DFT results

Formula, Symmetry, System, Method, Remark, Fermi contact term for ⁶⁹Ga [MHz], Dipolar hyperfine coupling T(⁶⁹Ga) (A∥ = A_iso + 2T) [MHz]
hexagonal GaN, -, "iron incorporated on the gallium sublattice next to germanium incorporated on the gallium sublattice, charge +1, spin 5/2, about Cs symmetry, nucleus: Ga with 4 N at 1.93 to 1.99 Å, 3.18 Å from the atom with the most spin, mean of 2 alike", HSE06, the isotropic part lacks core polarization, 6.86, 1.05
beta-Ga2O3, C2/m, "Be on Ga's site next to Sn on Ga's site, charge +1, spin 1/2, on the Ga site with 4 O at a mean 1.84 Å and the Ga site with 6 O at a mean 2.00 Å, about Cs symmetry, nucleus: Ga with 4 O at 1.83 to 1.88 Å, 4.39 Å from the atom with the most spin", r2SCAN on HSE06 geometries, the isotropic part lacks core polarization; in a test radical the isotropic part was over 25% off the all-electron value, -3.27, 0.20